amorphous In-Ga mixed oxide with a molar In-to-Ga ratio of 3:1, O atom (of those within 4 Å) whose 1s level changes most at an O vacancy (charge +2) | r²SCAN (remark: such values missed their lab check; a learned potential made the glass; some sites include a lasting rearrangement of the glass) | size of the quadrupole coupling C_Q of ¹⁷O (mean over the 4 sites where it's bonded to 4 In) 3.07 MHz
amorphous Ga-Zn mixed oxide with a molar Ga-to-Zn ratio of 2:1, O atom (of those within 4 Å) whose 1s level changes most at an O vacancy holding one H (charge +1) | r²SCAN (remark: such values missed their lab check; a learned potential made the glass; some sites include a lasting rearrangement of the glass) | size of the quadrupole coupling C_Q of ¹⁷O (mean over 6 sites) 4.73 MHz | size of the quadrupole coupling C_Q of ¹⁷O (lowest of 6 sites) 2.45 MHz | size of the quadrupole coupling C_Q of ¹⁷O (highest of 6 sites) 6.46 MHz | scatter (1σ) of the size of the quadrupole coupling C_Q of ¹⁷O (over 6 sites) 1.65 MHz
amorphous InGaZnO4 with a low mass density of 5.53 g cm⁻³, O atom (of those within 4 Å) whose 1s level changes most at an O vacancy (charge +2) | HSE06 on r2SCAN geometries (remark: such values missed their lab check; a learned potential made the glass; some sites include a lasting rearrangement of the glass) | size of the quadrupole coupling C_Q of ¹⁷O (mean over the 4 sites where it's bonded to 1 In, 1 Ga and 1 Zn) 4.94 MHz | size of the quadrupole coupling C_Q of ¹⁷O (mean over the 4 sites where it's bonded to 1 In, 1 Ga and 2 Zn) 3.27 MHz
amorphous In-Ga-Zn-O (In:Ga:Zn = 2:3:1), hydroxyl's O at interstitial H (charge +1) | LAK on r2SCAN geometries (remark: such values missed their lab check; a learned potential made the glass; some sites include a lasting rearrangement of the glass) | size of the quadrupole coupling C_Q of ¹⁷O (mean over 8 sites) 6.05 MHz | size of the quadrupole coupling C_Q of ¹⁷O (lowest of 8 sites) 5.28 MHz | size of the quadrupole coupling C_Q of ¹⁷O (highest of 8 sites) 6.90 MHz | scatter (1σ) of the size of the quadrupole coupling C_Q of ¹⁷O (over 8 sites) 0.49 MHz
amorphous In-Ga-Zn oxide (In:Ga:Zn = 5:1:3), O atom (of those within 4 Å) whose 1s level changes most at an O vacancy holding one H (charge +1) | r²SCAN (remark: such values missed their lab check; a learned potential made the glass; some sites aren't minima in HSE06; some sites include a lasting rearrangement of the glass) | size of the quadrupole coupling C_Q of ¹⁷O (mean over 12 sites) 3.12 MHz | size of the quadrupole coupling C_Q of ¹⁷O (lowest of 12 sites) 1.27 MHz | size of the quadrupole coupling C_Q of ¹⁷O (highest of 12 sites) 5.13 MHz | scatter (1σ) of the size of the quadrupole coupling C_Q of ¹⁷O (over 12 sites) 1.27 MHz | size of the quadrupole coupling C_Q of ¹⁷O (mean over the 3 sites where it's bonded to 2 In, 1 Ga and 1 Zn) 2.51 MHz | size of the quadrupole coupling C_Q of ¹⁷O (mean over the 3 sites where it's bonded to 3 In and 1 Zn) 1.93 MHz
amorphous In-Ga-Zn oxide (In:Ga:Zn = 10:1:1), hydroxyl's O at interstitial H (charge -1; with two electrons trapped on metals) | r²SCAN (remark: such values missed their lab check; a learned potential made the glass; most sites may ionize in a larger cell; some sites aren't minima in HSE06; most sites include a lasting rearrangement of the glass; most sites are probably less stable than at charge +1) | size of the quadrupole coupling C_Q of ¹⁷O (mean over 17 sites) 5.86 MHz | size of the quadrupole coupling C_Q of ¹⁷O (lowest of 17 sites) 4.74 MHz | size of the quadrupole coupling C_Q of ¹⁷O (highest of 17 sites) 7.09 MHz | scatter (1σ) of the size of the quadrupole coupling C_Q of ¹⁷O (over 17 sites) 0.72 MHz | size of the quadrupole coupling C_Q of ¹⁷O (mean over the 4 sites where it's bonded to 2 In) 6.08 MHz | size of the quadrupole coupling C_Q of ¹⁷O (mean over the 3 sites where it's bonded to 2 In and 1 Zn) 5.56 MHz
amorphous In-Ga-Zn-O (In:Ga:Zn = 4:2:3), O atom (of those within 4 Å) whose 1s level changes most at interstitial H (charge -1) | r²SCAN (remark: such values missed their lab check; a learned potential made the glass; some sites include a lasting rearrangement of the glass; most sites probably have a lower form) | size of the quadrupole coupling C_Q of ¹⁷O (mean over 23 sites) 3.52 MHz | size of the quadrupole coupling C_Q of ¹⁷O (lowest of 23 sites) 1.35 MHz | size of the quadrupole coupling C_Q of ¹⁷O (highest of 23 sites) 5.67 MHz | scatter (1σ) of the size of the quadrupole coupling C_Q of ¹⁷O (over 23 sites) 1.29 MHz
amorphous In-Ga-Zn oxide (In:Ga:Zn = 4:1:1), hydroxyl's O at interstitial H (charge -1; with two electrons trapped on metals) | r²SCAN (remark: such values missed their lab check; a learned potential made the glass; some sites may ionize in a larger cell; some sites aren't minima in HSE06; some sites include a lasting rearrangement of the glass; most sites are probably less stable than at charge +1) | size of the quadrupole coupling C_Q of ¹⁷O (mean over the 4 sites where it's bonded to 3 In) 5.51 MHz | size of the quadrupole coupling C_Q of ¹⁷O (mean over the 3 sites where it's bonded to 1 In and 1 Ga) 6.39 MHz
amorphous In-Ga-Zn-O (In:Ga:Zn = 2:2:1), hydroxyl's O at interstitial H (charge -1; with two electrons trapped on metals) | HSE06 on r2SCAN geometries (remark: such values missed their lab check; a learned potential made the glass; some sites may ionize in a larger cell; some sites aren't minima in HSE06; some sites include a lasting rearrangement of the glass; most sites are probably less stable than at charge +1) | size of the quadrupole coupling C_Q of ¹⁷O (mean over the 5 sites where it's bonded to 2 In and 1 Zn) 4.99 MHz | size of the quadrupole coupling C_Q of ¹⁷O (mean over the 6 sites where it's bonded to 3 In) 4.95 MHz | size of the quadrupole coupling C_Q of ¹⁷O (mean over the 4 sites where it's bonded to 1 In and 1 Ga) 6.38 MHz | size of the quadrupole coupling C_Q of ¹⁷O (mean over the 4 sites where it's bonded to 1 In, 1 Ga and 1 Zn) 5.30 MHz
amorphous In-Zn mixed oxide with a molar In-to-Zn ratio of 1:1, O atom (of those within 4 Å) whose 1s level changes most at an O vacancy holding one H (charge -1; with two electrons trapped on metals) | HSE06 on r2SCAN geometries (remark: such values missed their lab check; a learned potential made the glass; most sites may ionize in a larger cell; some sites aren't minima in HSE06; most sites are probably less stable than at charge +1) | size of the quadrupole coupling C_Q of ¹⁷O (mean over 5 sites) 3.16 MHz | size of the quadrupole coupling C_Q of ¹⁷O (lowest of 5 sites) 2.76 MHz | size of the quadrupole coupling C_Q of ¹⁷O (highest of 5 sites) 3.49 MHz | scatter (1σ) of the size of the quadrupole coupling C_Q of ¹⁷O (over 5 sites) 0.33 MHz
amorphous In-Zn mixed oxide with a molar In-to-Zn ratio of 5:1, O atom (of those within 4 Å) whose 1s level changes most at an O vacancy (charge 0) | LAK on r2SCAN geometries (remark: such values missed their lab check; a learned potential made the glass; most sites may ionize in a larger cell; some sites aren't minima in HSE06; some sites include a lasting rearrangement of the glass) | size of the quadrupole coupling C_Q of ¹⁷O (mean over 6 sites) 3.61 MHz | size of the quadrupole coupling C_Q of ¹⁷O (lowest of 6 sites) 0.73 MHz | size of the quadrupole coupling C_Q of ¹⁷O (highest of 6 sites) 4.93 MHz | scatter (1σ) of the size of the quadrupole coupling C_Q of ¹⁷O (over 6 sites) 1.61 MHz
amorphous In-Ga-Zn-O (In:Ga:Zn = 3:1:1), hydroxyl's O at interstitial H (charge +1) | LAK on r2SCAN geometries (remark: such values missed their lab check; a learned potential made the glass; some sites include a lasting rearrangement of the glass) | size of the quadrupole coupling C_Q of ¹⁷O (mean over 16 sites) 5.79 MHz | size of the quadrupole coupling C_Q of ¹⁷O (lowest of 16 sites) 3.93 MHz | size of the quadrupole coupling C_Q of ¹⁷O (highest of 16 sites) 7.31 MHz | scatter (1σ) of the size of the quadrupole coupling C_Q of ¹⁷O (over 16 sites) 0.99 MHz
amorphous Ga-Zn mixed oxide with a molar Ga-to-Zn ratio of 1:1, O atom (of those within 4 Å) whose 1s level changes most at an O vacancy (charge +2) | HSE06 on r2SCAN geometries (remark: such values missed their lab check; a learned potential made the glass; some sites include a lasting rearrangement of the glass) | size of the quadrupole coupling C_Q of ¹⁷O (mean over 8 sites) 4.89 MHz | size of the quadrupole coupling C_Q of ¹⁷O (lowest of 8 sites) 1.81 MHz | size of the quadrupole coupling C_Q of ¹⁷O (highest of 8 sites) 6.87 MHz | scatter (1σ) of the size of the quadrupole coupling C_Q of ¹⁷O (over 8 sites) 1.94 MHz
amorphous In-Ga-Zn-O (In:Ga:Zn = 2:1:2), hydroxyl's O at interstitial H (charge -1; with two electrons trapped on metals) | r²SCAN (remark: such values missed their lab check; a learned potential made the glass; most sites may ionize in a larger cell; some sites aren't minima in HSE06; most sites include a lasting rearrangement of the glass; most sites are probably less stable than at charge +1) | size of the quadrupole coupling C_Q of ¹⁷O (mean over the 3 sites where it's bonded to 1 In and 2 Zn) 5.64 MHz
amorphous In-Ga-Zn-O (In:Ga:Zn = 2:1:1), O atom (of those within 4 Å) whose 1s level changes most at interstitial H (charge -1) | HSE06 on r2SCAN geometries (remark: such values missed their lab check; a learned potential made the glass; some sites include a lasting rearrangement of the glass; most sites probably have a lower form) | size of the quadrupole coupling C_Q of ¹⁷O (mean over the 3 sites where it's bonded to 2 In and 2 Zn) 2.91 MHz | size of the quadrupole coupling C_Q of ¹⁷O (mean over the 3 sites where it's bonded to 1 In, 1 Ga and 1 Zn) 4.55 MHz
amorphous form of Ga2O3, O atom (of those within 4 Å) whose 1s level changes most at an O vacancy holding one H (charge +1) | HSE06 on r2SCAN geometries (remark: such values missed their lab check; a learned potential made the glass; some sites include a lasting rearrangement of the glass) | size of the quadrupole coupling C_Q of ¹⁷O (mean over 12 sites) 5.96 MHz | size of the quadrupole coupling C_Q of ¹⁷O (lowest of 12 sites) 4.37 MHz | size of the quadrupole coupling C_Q of ¹⁷O (highest of 12 sites) 7.54 MHz | scatter (1σ) of the size of the quadrupole coupling C_Q of ¹⁷O (over 12 sites) 0.99 MHz
amorphous In-Ga-Zn-O (In:Ga:Zn = 2:1:3), O atom (of those within 4 Å) whose 1s level changes most at an O vacancy (charge +2) | LAK on r2SCAN geometries (remark: such values missed their lab check; a learned potential made the glass; some sites include a lasting rearrangement of the glass) | size of the quadrupole coupling C_Q of ¹⁷O (mean over 8 sites) 2.21 MHz | size of the quadrupole coupling C_Q of ¹⁷O (lowest of 8 sites) 1.29 MHz | size of the quadrupole coupling C_Q of ¹⁷O (highest of 8 sites) 4.26 MHz | scatter (1σ) of the size of the quadrupole coupling C_Q of ¹⁷O (over 8 sites) 1.04 MHz
amorphous In-Ga-Zn-O (In:Ga:Zn = 1:3:2), O atom (of those within 4 Å) whose 1s level changes most at interstitial H (charge -1) | LAK on r2SCAN geometries (remark: such values missed their lab check; a learned potential made the glass; some sites aren't minima in HSE06; some sites include a lasting rearrangement of the glass; most sites probably have a lower form) | size of the quadrupole coupling C_Q of ¹⁷O (mean over the 3 sites where it's bonded to 1 In, 1 Ga and 2 Zn) 2.78 MHz
amorphous In-Ga-Zn-O (In:Ga:Zn = 1:3:6), O atom (of those within 4 Å) whose 1s level changes most at an O vacancy (charge 0) | LAK on r2SCAN geometries (remark: such values missed their lab check; a learned potential made the glass; some sites may ionize in a larger cell; some sites include a lasting rearrangement of the glass) | size of the quadrupole coupling C_Q of ¹⁷O (mean over 17 sites) 3.73 MHz | size of the quadrupole coupling C_Q of ¹⁷O (lowest of 17 sites) 1.78 MHz | size of the quadrupole coupling C_Q of ¹⁷O (highest of 17 sites) 5.37 MHz | scatter (1σ) of the size of the quadrupole coupling C_Q of ¹⁷O (over 17 sites) 1.14 MHz | size of the quadrupole coupling C_Q of ¹⁷O (mean over the 3 sites where it's bonded to 2 Ga and 1 Zn) 4.74 MHz | size of the quadrupole coupling C_Q of ¹⁷O (mean over the 6 sites where it's bonded to 1 Ga and 3 Zn) 3.21 MHz
amorphous In-Zn mixed oxide with a molar In-to-Zn ratio of 1:5, O atom (of those within 4 Å) whose 1s level changes most at an O vacancy holding one H (charge -1; with two electrons trapped on metals) | HSE06 on r2SCAN geometries (remark: such values missed their lab check; a learned potential made the glass; most sites may ionize in a larger cell; most sites are probably less stable than at charge +1) | size of the quadrupole coupling C_Q of ¹⁷O (mean over 5 sites) 2.07 MHz | size of the quadrupole coupling C_Q of ¹⁷O (lowest of 5 sites) 1.04 MHz | size of the quadrupole coupling C_Q of ¹⁷O (highest of 5 sites) 3.49 MHz | scatter (1σ) of the size of the quadrupole coupling C_Q of ¹⁷O (over 5 sites) 0.93 MHz
amorphous In-Ga-Zn oxide (In:Ga:Zn = 3:1:2), O atom (of those within 4 Å) whose 1s level changes most at an O vacancy (charge +2) | r²SCAN (remark: such values missed their lab check; a learned potential made the glass; some sites include a lasting rearrangement of the glass) | size of the quadrupole coupling C_Q of ¹⁷O (mean over 21 sites) 3.72 MHz | size of the quadrupole coupling C_Q of ¹⁷O (lowest of 21 sites) 1.97 MHz | size of the quadrupole coupling C_Q of ¹⁷O (highest of 21 sites) 6.18 MHz | scatter (1σ) of the size of the quadrupole coupling C_Q of ¹⁷O (over 21 sites) 1.27 MHz | size of the quadrupole coupling C_Q of ¹⁷O (mean over the 3 sites where it's bonded to 2 In, 1 Ga and 1 Zn) 3.18 MHz | size of the quadrupole coupling C_Q of ¹⁷O (mean over the 3 sites where it's bonded to 2 In and 2 Zn) 2.71 MHz
amorphous In-Ga-Zn-O (In:Ga:Zn = 1:1:4), hydroxyl's O at interstitial H (charge +1) | LAK on r2SCAN geometries (remark: such values missed their lab check; a learned potential made the glass; some sites include a lasting rearrangement of the glass) | size of the quadrupole coupling C_Q of ¹⁷O (mean over the 3 sites where it's bonded to 3 Zn) 5.22 MHz
amorphous In-Ga oxide (In:Ga = 1:5), O atom (of those within 4 Å) whose 1s level changes most at an O vacancy (charge 0) | HSE06 on r2SCAN geometries (remark: such values missed their lab check; a learned potential made the glass; some sites include a lasting rearrangement of the glass) | size of the quadrupole coupling C_Q of ¹⁷O (mean over 8 sites) 5.17 MHz | size of the quadrupole coupling C_Q of ¹⁷O (lowest of 8 sites) 3.28 MHz | size of the quadrupole coupling C_Q of ¹⁷O (highest of 8 sites) 6.73 MHz | scatter (1σ) of the size of the quadrupole coupling C_Q of ¹⁷O (over 8 sites) 1.02 MHz | size of the quadrupole coupling C_Q of ¹⁷O (mean over the 4 sites where it's bonded to 3 Ga) 5.44 MHz | size of the quadrupole coupling C_Q of ¹⁷O (mean over the 3 sites where it's bonded to 1 In and 2 Ga) 5.45 MHz
amorphous form of In2O3, hydroxyl's O at interstitial H (charge +1) | LAK on r2SCAN geometries (remark: such values missed their lab check; a learned potential made the glass; some sites aren't minima in HSE06; some sites include a lasting rearrangement of the glass) | size of the quadrupole coupling C_Q of ¹⁷O (mean over 16 sites) 5.56 MHz | size of the quadrupole coupling C_Q of ¹⁷O (lowest of 16 sites) 3.15 MHz | size of the quadrupole coupling C_Q of ¹⁷O (highest of 16 sites) 6.78 MHz | scatter (1σ) of the size of the quadrupole coupling C_Q of ¹⁷O (over 16 sites) 0.94 MHz | size of the quadrupole coupling C_Q of ¹⁷O (mean over the 4 sites where it's bonded to 2 In) 5.51 MHz | size of the quadrupole coupling C_Q of ¹⁷O (mean over the 11 sites where it's bonded to 3 In) 5.61 MHz
amorphous In-Zn mixed oxide with a molar In-to-Zn ratio of 1:3, O atom (of those within 4 Å) whose 1s level changes most at an O vacancy holding two H (charge 0) | LAK on r2SCAN geometries (remark: such values missed their lab check; a learned potential made the glass; some sites include a lasting rearrangement of the glass) | size of the quadrupole coupling C_Q of ¹⁷O (mean over 4 sites) 4.07 MHz | size of the quadrupole coupling C_Q of ¹⁷O (lowest of 4 sites) 3.27 MHz | size of the quadrupole coupling C_Q of ¹⁷O (highest of 4 sites) 4.71 MHz | scatter (1σ) of the size of the quadrupole coupling C_Q of ¹⁷O (over 4 sites) 0.67 MHz
amorphous Ga-Zn mixed oxide with a molar Ga-to-Zn ratio of 1:2, O atom (of those within 4 Å) whose 1s level changes most at an O vacancy holding one H (charge +1) | r²SCAN (remark: such values missed their lab check; a learned potential made the glass; some sites include a lasting rearrangement of the glass) | size of the quadrupole coupling C_Q of ¹⁷O (mean over 5 sites) 3.36 MHz | size of the quadrupole coupling C_Q of ¹⁷O (lowest of 5 sites) 1.63 MHz | size of the quadrupole coupling C_Q of ¹⁷O (highest of 5 sites) 5.98 MHz | scatter (1σ) of the size of the quadrupole coupling C_Q of ¹⁷O (over 5 sites) 1.82 MHz
amorphous In-Zn mixed oxide with a molar In-to-Zn ratio of 2:1, O atom (of those within 4 Å) whose 1s level changes most at an O vacancy (charge 0) | LAK on r2SCAN geometries (remark: such values missed their lab check; a learned potential made the glass; some sites may ionize in a larger cell) | size of the quadrupole coupling C_Q of ¹⁷O (mean over 5 sites) 3.47 MHz | size of the quadrupole coupling C_Q of ¹⁷O (lowest of 5 sites) 1.39 MHz | size of the quadrupole coupling C_Q of ¹⁷O (highest of 5 sites) 5.24 MHz | scatter (1σ) of the size of the quadrupole coupling C_Q of ¹⁷O (over 5 sites) 1.63 MHz
amorphous In-Ga-Zn oxide (In:Ga:Zn = 3:2:1), O atom (of those within 4 Å) whose 1s level changes most at an O vacancy holding one H (charge -1; with two electrons trapped on metals) | LAK on r2SCAN geometries (remark: such values missed their lab check; a learned potential made the glass; most sites may ionize in a larger cell; some sites include a lasting rearrangement of the glass; most sites are probably less stable than at charge +1) | size of the quadrupole coupling C_Q of ¹⁷O (mean over 6 sites) 3.25 MHz | size of the quadrupole coupling C_Q of ¹⁷O (lowest of 6 sites) 2.32 MHz | size of the quadrupole coupling C_Q of ¹⁷O (highest of 6 sites) 4.59 MHz | scatter (1σ) of the size of the quadrupole coupling C_Q of ¹⁷O (over 6 sites) 0.93 MHz
amorphous Ga-Zn mixed oxide with a molar Ga-to-Zn ratio of 1:5, hydroxyl's O at interstitial H (charge -1; with two electrons trapped on metals) | HSE06 on r2SCAN geometries (remark: such values missed their lab check; a learned potential made the glass; some sites may ionize in a larger cell; most sites include a lasting rearrangement of the glass; most sites are probably less stable than at charge +1) | size of the quadrupole coupling C_Q of ¹⁷O (mean over 8 sites) 5.38 MHz | size of the quadrupole coupling C_Q of ¹⁷O (lowest of 8 sites) 4.73 MHz | size of the quadrupole coupling C_Q of ¹⁷O (highest of 8 sites) 6.86 MHz | scatter (1σ) of the size of the quadrupole coupling C_Q of ¹⁷O (over 8 sites) 0.69 MHz
amorphous In-Ga oxide (In:Ga = 1:1), hydroxyl's O at interstitial H (charge -1; with two electrons trapped on metals) | r²SCAN (remark: such values missed their lab check; a learned potential made the glass; some sites may ionize in a larger cell; some sites aren't minima in HSE06; most sites include a lasting rearrangement of the glass; most sites are probably less stable than at charge +1) | size of the quadrupole coupling C_Q of ¹⁷O (mean over the 3 sites where it's bonded to 1 In and 1 Ga) 6.26 MHz | size of the quadrupole coupling C_Q of ¹⁷O (mean over the 3 sites where it's bonded to 1 In and 2 Ga) 4.65 MHz
amorphous In-Ga-Zn-O (In:Ga:Zn = 5:1:6), O atom (of those within 4 Å) whose 1s level changes most at an O vacancy holding one H (charge -1; with two electrons trapped on metals) | LAK on r2SCAN geometries (remark: such values missed their lab check; a learned potential made the glass; most sites may ionize in a larger cell; some sites aren't minima in HSE06; some sites include a lasting rearrangement of the glass; most sites are probably less stable than at charge +1) | size of the quadrupole coupling C_Q of ¹⁷O (mean over 12 sites) 3.13 MHz | size of the quadrupole coupling C_Q of ¹⁷O (lowest of 12 sites) 1.48 MHz | size of the quadrupole coupling C_Q of ¹⁷O (highest of 12 sites) 4.87 MHz | scatter (1σ) of the size of the quadrupole coupling C_Q of ¹⁷O (over 12 sites) 1.09 MHz
amorphous Ga-Zn mixed oxide with a molar Ga-to-Zn ratio of 5:1, O atom (of those within 4 Å) whose 1s level changes most at an O vacancy (charge +2) | r²SCAN (remark: such values missed their lab check; a learned potential made the glass; some sites include a lasting rearrangement of the glass) | size of the quadrupole coupling C_Q of ¹⁷O (mean over 7 sites) 4.94 MHz | size of the quadrupole coupling C_Q of ¹⁷O (lowest of 7 sites) 3.42 MHz | size of the quadrupole coupling C_Q of ¹⁷O (highest of 7 sites) 6.36 MHz | scatter (1σ) of the size of the quadrupole coupling C_Q of ¹⁷O (over 7 sites) 1.19 MHz